Calculated properties

At the DFT (r2SCAN) level, a Ga atom (bonded to 4 O; 3.34 Å from the defect) at interstitial H (charge -1; as H on metal; nearest metals Ga at 1.7 Å, Zn at 1.9 Å, Zn at 2.6 Å, Ga at 3.1 Å and Ga at 3.3 Å) in amorphous multicomponent oxide with In, Ga and Zn cations in a mole ratio of 1:4:1 (remark: not checked against measurements; a learned potential made the glass; usually not the lowest form at this charge; without the cell's charged background, about 0.2 eV higher per unit of positive charge; with the core hole its sign may differ) shows a Ga 1s XPS binding energy shift (initial-state approximation) referenced to the mean of all Ga sites in the defect-free film of 0.29 eV and a Ga 1s binding energy shift in the initial-state approximation, relative to the same atom without the defect of 0.17 eV. At the r2SCAN+rVV10 on r2SCAN geometries level, decohesion between adjacent (10$\bar{1}$0) planes in silica (P3$_{1}$21) (α-quartz structure, a corrugated cut whose sides interlock by 1.15 Å, with O outermost on both sides) (remark: not checked against measurements; the slab may have begun to change phase, so it may depend on the thickness; may depend on the slab's thickness) shows a relaxed W$_{sep}$ (1×1 cell, total for the two surfaces) of 3.47 J m-2. According to PBEsol on HSE06 geometries, a Be interstitial defect neighboring a Fe atom occupying a Ga lattice site in wurtzite gallium nitride (P6$_{3}$mc) (charge +2, spin 5/2, about Cs symmetry, nucleus: Ga with 4 N at 1.93 to 1.95 Å, 3.21 Å from the atom with the most spin, mean of 2 alike) has an e²qQ/h for ⁶⁹Ga of -6.41 MHz and a Voronoi atomic spin population ρ of 0.016 electrons. According to harmonic transition-state theory on rev-vdW-DF2, the reaction Ru(hfac)2(CO)2* → Ru(hfac)2(CO)* + CO* on Ru(0001) precovered with 3.8 CO per nm² (1.59 nm² cell, hfac: hexafluoroacetylacetonate) (remark: this method missed its lab check on clean surfaces' barriers; any barrier to entering the layer is left out; may be too fast, as any rise to the separated fragments isn't counted) has a log10 of the reactive sticking coefficient at 300 °C, neglecting site blocking by the layer of 0.0. At the r2SCAN+rVV10 level, a C atom (in C4H10NSi; bonded to 2 H and Si, and to 2 Ti of the surface) of reacted SiMe2(NMe2)2 (split into C4H10NSi (on Ti), 2 × H (on Ti) and C2H6N (on Ti)) on uncovered (0001) face of titanium (coverage 0.84 per nm²) (remark: other products may be lower) shows a shortest C–H bond length of 1.10 Å, a longest C–H bond length of 1.21 Å, a d_C-Si of 1.96 Å, a shortest C(adsorbate)–Ti(surface) bond length of 2.15 Å, a d$_{max}$(C–Ti) to the surface of 2.24 Å and a height relative to the topmost heavy atom of the surface before adsorption of 1.4 Å. According to r2SCAN with half a core hole, an O atom (of a hydroxyl; neighbours Ga at 2.02 Å (which has 5 O), In at 2.17 Å (6 O), In at 2.21 Å (6 O); H at 0.994 Å; 0.99 Å from the defect) at interstitial H (charge +1; as a hydroxyl; nearest metals Ga at 2.4 Å, Ga at 2.6 Å, Ga at 2.6 Å, In at 2.6 Å and In at 2.9 Å) in amorphous multicomponent oxide with In, Ga and Zn cations in a mole ratio of 3:2:1 (1 eV broadening, energy scale calibrated to ZnO's measured peak) (remark: such values missed their lab check; a learned potential made the glass) has an E$_{onset}$ (O K-edge, σ = 0.25 Mb) of 533.73 eV, a centroid energy of the O K-edge absorption spectrum between 528 and 548 eV of 540.60 eV, an E$_{peak}$ (O K-edge XAS, peak 1 of 4) of 535.5 eV, an absorption peak position E$_{peak}$ at the O K edge (peak 2 of 4) of 538.0 eV, an E$_{peak}$ (O K-edge absorption, peak 3 of 4) of 540.9 eV and an O K-edge NEXAFS peak position (4th of 4) of 542.6 eV. According to PBEsol on HSE06 geometries, B on Mg's site next to Sc on Mg's site in MgO (Fm-3m) (charge +1, spin 1/2, about Cs symmetry, nucleus: O with 1 B at 1.53 Å and 5 Mg at 2.09 to 2.40 Å, 1.53 Å from the atom with the most spin, mean of 2 alike) has an isotropic hyperfine parameter a for ¹⁷O of -67.6 MHz, an anisotropic part b of the ¹⁷O hyperfine interaction (A∥ = a$_{iso}$ + 2b) of -4.77 MHz, a ¹⁷O quadrupole coupling constant of -4.21 MHz and a Voronoi atomic spin population ρ of 0.039 electrons. According to hybrid DFT (HSE06), a Sc atom occupying a Si lattice site in sinoite (disilicon dinitride oxide) (charge 0, spin 1/2, about C1 symmetry, nucleus: N with 2 Si at 1.75 Å and 1 Sc at 2.19 Å, with the most spin) has a net p-electron spin within the atom's projector augmented-wave sphere of 0.513 electrons. According to RPBE, O diffusion along the Σ11 (332)[1-10] symmetric tilt grain boundary in bcc Mo (remark: the same calculation in r2SCAN missed its lab check) has a segregation energy from the Mo lattice interior, most stable bulk site as reference (negative = stable segregation) of -2.38 eV. At the hybrid DFT (HSE06) level, a Co atom occupying a Zn lattice site in zinc-blende ZnS (remark: less sure for a partly filled d or f shell; the host's gap may be too narrow; this method missed its lab check) shows a (-/0) charge transition level above the VBM of 3.03 eV and a (-/0) charge transition level below the CBM of 0.34 eV. According to DFT (r2SCAN), interstitially incorporated Pt in amorphous Si$_{2}$N$_{2}$O (charge +2, Fermi level at mid-gap, mean over cells' lowest sites) (remark: not checked against measurements; a learned potential made the glass; the guest binds to a flaw of the glass in some cells) has an E$_{sol}$ (ref. bulk Pt) of 5.13 eV and a solution energy (atomic Pt reference) of -0.54 eV. At the optB88-vdW//rev-vdW-DF2 level, oxygen atom transfer from the adsorbed CH(O)CHCHCHCH ring to the Rh(100) surface to leave adsorbed Cp (remark: not checked against measurements) shows a Δ$_{r}$E for separately adsorbed species of -0.77 eV. According to RPBE ΔSCF on r2SCAN+rVV10 geometries, a surface Re atom (bonded to 9 Re, and to Si of the adsorbate; level with the adsorbate-free surface's top heavy atom; one of 2 alike) beside the adsorbed product of the step SiMe3(NMe2) → SiMe3* + NMe2* on bare Re(0001) (coverage 0.95 per nm²) (remark: its lab check passed, but had no case like this; the product may have lower forms) has a Re 4f7/2 core-level binding energy (CLBE, Fermi-level reference, aligned to one measured peak) of 40.31 eV and an E$_{B}$(Re 4f7/2) − E$_{B}$(substrate Re 4f7/2) of -0.12 eV. According to RPBE//rev-vdW-DF2, the reaction AlH2(Cp)* → AlH(Cp)* + H* on Al-terminated NiAl(100) (remark: an adsorbate's ring lies on the surface, and has nearly left its metal) has an activation energy (E$_{a}$) relative to the adsorbed reactant state of 0.68 eV. At the PBEsol on r2SCAN geometries level, vacancy-assisted Sc migration in dimolybdenum carbide (Pbcn) (on Mo's site, paired with a vacancy of Mo, axes a < c < b, rich limits set by the pure elements or spontaneous vacancies, ignoring other compounds) (remark: the same calculation in r2SCAN missed its lab check; diffusion in real samples may be far faster) shows an E$_{a}$ for diffusion, equilibrium c$_{v}$, Mo-rich of 5.64 eV and an E$_{a}$ for diffusion, equilibrium c$_{v}$, C-rich of 5.34 eV. At the r2SCAN+rVV10 level, a shorted capacitor of wurtzite Al0.86Sc0.14N (0001) between Rh(111) electrodes (8 cation planes thick, ordered alloy with zigzag chains of the rarer cation, fcc Rh strained to fit the film, abrupt single-domain model, planes counted from the interface that the polarization points away from) (remark: not checked against measurements) shows an out-of-plane polar off-centering of cations relative to anions in cation plane 1 of 0.52 Å, an out-of-plane polar off-centering of cations relative to anions in cation plane 2 of 0.56 Å, an out-of-plane polar off-centering of cations relative to anions in cation plane 3 of 0.56 Å, an out-of-plane polar off-centering of cations relative to anions in cation plane 4 of 0.56 Å, an out-of-plane polar off-centering of cations relative to anions in cation plane 5 of 0.56 Å and an out-of-plane polar off-centering of cations relative to anions in cation plane 6 of 0.56 Å. At the DFT (r2SCAN) level, an H atom (neighbours Zn at 1.76 Å (which has 4 O), Zn at 1.78 Å (4 O), In at 2.34 Å (5 O); nearest O at 2.77 and 2.77 Å) at an O vacancy holding one H (charge +1; as H on metal; the missing O was bonded to 1 In and 3 Zn; nearest metals Zn at 1.8 Å, Zn at 2.0 Å, In at 2.4 Å, Zn at 2.5 Å and Zn at 3.0 Å) in amorphous In-Zn oxide (In:Zn = 1:3) (remark: such values missed their lab check, which had only other elements; a learned potential made the glass) shows a ²H quadrupole coupling constant C_Q of -0.030 MHz and an electric field gradient asymmetry parameter of 0.78. According to HSE06 + Boltzmann transport with a constant mean free path, Ti2Ni-type PdMg$_{2}$ (r2SCAN structure) (remark: the same calculation in r2SCAN missed its lab check) has a n$_{H}$(295 K) from the magnitude of the mean Hall coefficient of 8.24 ×10²² cm⁻³ and a carrier Hall mobility normalised to a mean free path of 1 nm at 295 K of 0.453 cm2/V·s. According to hybrid DFT (HSE06), a vanadium atom occupying a Si lattice site in 3C-silicon carbide (net spin 0 μB at charge +1 and 1 μB at charge 0) (remark: such barriers missed their lab check, and real ones can be far lower) has a ΔE$_{b}$ for electron capture, q = +1 (classical, from potential energy curves along the configuration coordinate) of 0.35 eV, a ΔE$_{b}$ for e⁻ capture (Marcus), initial charge state +1 of 0.35 eV, a classical thermal barrier for hole capture from the 1D configuration-coordinate model, starting charge state 0 of 0.52 eV and a Marcus-theory energy barrier to hole capture, initial charge 0 of 0.46 eV. At the r2SCAN + T-matrix level, a Fe interstitial defect in c-boron nitride (charge +1, 1 unpaired electron) (remark: not checked against measurements; the defect's scattering is probably a little low; a charged defect's resonance can depend on the cell's size; leaves out scattering by the defect's spin or reorientation; rough, as an atom is too loosely held to be harmonic) shows a frequency of the lowest phonon-scattering resonance, sharp or broad, determined from scattering phase shifts of 2.4 THz. According to PBE0-D3(BJ)//ωB97X-D3(BJ), gaseous LaCl3(NMe3) (name: trichloro(trimethylamine)lanthanum) (remark: not checked against measurements) has a VIE of 9.93 eV, an adiabatic ionization energy (AIE) with the cation as a loose complex of fragments of 8.34 eV, an adiabatic electron affinity of 0.56 eV and an anion vertical detachment energy of 1.21 eV. According to PBEsol on HSE06 geometries, a F atom occupying an O lattice site neighboring an Al atom occupying a Hf lattice site in ordered Hf$_{0.5}$Zr$_{0.5}$O$_{2}$ (Pc) (polar orthorhombic phase, Hf and Zr in alternate (001) planes, charge -1, spin 1/2, on the O site with 2 Hf and 1 Zr at a mean 2.11 Å, about C1 symmetry, nucleus: Zr with 7 O at 2.04 to 2.30 Å, 3.55 Å from the atom with the most spin) (remark: not checked against measurements) has an e²qQ/h (⁹¹Zr) of 20.2 MHz. According to RPBE on rescaled rev-vdW-DF2 geometries, substitutional Ir on the Si site 4.6 Å below the Si/Ti-terminated C54-TiSi$_{2}$(131) surface (axes a < b < c) (remark: the same calculation in rev-vdW-DF2 missed its lab check on pure metals) has a ΔE$_{sub}$ (Ir from Ir(s), Si to Si(s)) of 0.91 eV. According to optB88-vdW on rev-vdW-DF2 geometries, an ordered monolayer of the amine C6H7N (R-NH2 → RNH2*, R = phenyl) on uncoated RuAl(110) substrate (3.99 molecules per nm², 2 per cell) (remark: this kind of calculation missed its lab check; r2SCAN+rVV10's magnetism here may be an artefact; such changes were mostly too negative; noisy by about 0.05 eV) has a ΔWF upon coating of -1.90 eV. According to PBEsol on r2SCAN geometries, vacancy-assisted Zn migration in niobium diboride (P6/mmm) (on Nb's site, paired with a vacancy of Nb) (remark: not checked against measurements; an upper bound; activation energies built on it missed their lab check) has a migration energy in the (001) plane of 5.54 eV and a highest saddle-point energy for solute jumps, relative to the most stable solute–vacancy pair of 0.19 eV. At the DFT (PBEsol) level, wurtzite-type GaN with magnesium substituted on 16.7% and titanium on 16.7% of the cation sites ((0001) film at 0% biaxial strain, one quasi-random Ga32Mg8Ti8N48 cell, uniform polarization reversal through the layered hexagonal structure) (remark: the same calculation in r2SCAN+rVV10 missed its lab check; real films switch at far lower fields) shows a forward intrinsic coercive field (maximum-slope estimate from the switching path) of 26.8 MV/cm and an intrinsic coercive field from the maximum slope of the switching path, backward of 27.0 MV/cm. According to DFT (PBEsol), the band of the Si-Cl stretch of Cl bonded to Si (one mode per cell) at the reacting site before the step Cl* + H* → HCl(g) (at the two atoms of one dimer (Si-Cl and C-H)) on otherwise pristine 2×1-reconstructed silicon (001) surface (2.4 nm² cell) has a harmonic vibrational wavenumber ν̃ of 519 cm⁻¹. At the LC-ωPBE-D3(BJ)/SMD//B3LYP-D4 level, aqueous-phase scission of the scandium–nitrogen bond in ScF$_{2}$(H$_{2}$O)-NHSc(OH)$_{2}$(H$_{2}$O) (a molecular model for ScN) by HCl (3 further explicit waters, etchant at 1 mol/L, its parts already together, a path on which the metal first binds the new group) (remark: this method missed its lab check; includes the metal's uptake of water; the metal may hold too few waters; forms with a further bridge, which can be much lower, were left out) shows a Gibbs free energy of the reactant complex relative to the separated reactants at 25 °C of -120.4 kJ/mol, a ΔG‡(TS1) vs. separated reactants (Sc–Cl formation, 25 °C) of -100.9 kJ/mol, a ΔG of the intermediate vs. separated reactants (bond intact, new ligand other than H2O on the metal, 25 °C) of -128.2 kJ/mol, a ΔG(separated reactants → TS2) for Sc–N bond cleavage with transfer of hydrogen at 25 °C of -72.4 kJ/mol and a Gibbs free energy change from the separated reactants to the product complex at 25 °C of -182.7 kJ/mol. At the binary-encounter-Bethe (BEB) theory on G0W0 levels//ωB97X-D3(BJ) level, gaseous SnEt4 (name: tetraethyltin) (remark: not checked against measurements) shows a Maxwell-averaged electron ionisation rate coefficient ⟨σv⟩ at T$_{e}$ = 2 eV of 8.2e-16 m³/s, a Maxwell-averaged electron ionisation rate coefficient ⟨σv⟩ at T$_{e}$ = 3 eV of 6.5e-15 m³/s, a Maxwell-averaged electron ionisation rate coefficient ⟨σv⟩ at T$_{e}$ = 5 eV of 4.2e-14 m³/s and a Maxwell-averaged electron ionisation rate coefficient ⟨σv⟩ at T$_{e}$ = 10 eV of 2.1e-13 m³/s. At the HSE06 ΔSCF level, an As atom (bonded to 1 Ga at 2.52 Å and 2 In at 2.59 to 2.63 Å; 2.7 Å from the defect's centre; 1.9 Å into the In0.5Ga0.5As from the interface) at a Ga dangling bond (backed by two As and one O) with Si in place of the Ga (charge 0; 0.2 Å into the In0.5Ga0.5As from the interface) in a stack of Al$_{2}$O$_{3}$ on the cation-terminated In$_{0.5}$Ga$_{0.5}$As(001) surface (remark: atoms' shifts narrowly missed their lab check; one small model of the interface; the alloy is an ordered stand-in) shows an As 3d core-level shift (CLS) referenced to the same atom in the defect-free cell of -0.13 eV. According to PW6B95-D3(BJ)//ωB97X-D3(BJ), an intermediate of the gas-phase protolysis Ti(N(CH3)2)3Cp + HCOOH → Ti(N(CH3)2)2(HCOO)Cp + HN(CH3)2 (singlet, whose only reacting bonds are the old Ti-N and the new H-N) (remark: not checked against measurements) has a H − H(separated reactants) at 298 K of -56.0 kJ/mol. According to hybrid DFT (HSE06), a S atom occupying an O lattice site neighboring a N atom occupying an O lattice site in monoclinic gallium oxide (in its lowest form at each charge) (remark: not checked against measurements) has a ΔE$_{f}$ (q = +3, E$_{F}$ = E$_{VBM}$) at a hydrostatic volume change ΔV/V$_{0}$ = -1.5% of 250 meV, a ΔE$_{f}$ (q = +3, E$_{F}$ = E$_{VBM}$) at a hydrostatic volume change ΔV/V$_{0}$ = +1.5% of -256 meV, a formation enthalpy change of the defect in charge state +3 with -2% equibiaxial strain in the (001) plane, Fermi energy at the valence-band edge of 197 meV, a formation enthalpy change of the defect in charge state +3 with +2% equibiaxial strain in the (001) plane, Fermi energy at the valence-band edge of 114 meV, a ΔE$_{f}$ (q = +3, E$_{F}$ = E$_{VBM}$) at -1% strain under uniaxial stress along [100] of -22 meV and a ΔE$_{f}$ (q = +3, E$_{F}$ = E$_{VBM}$) at +1% strain under uniaxial stress along [100] of 30 meV.